| compound | space group | method | smallest vertical gap relative to the band gap Eg, both from DD-r2SCANH [eV] |
|---|---|---|---|
| niobium iron antimonide | F-43m | DD-r²SCANH with spin-orbit coupling | 0.69 |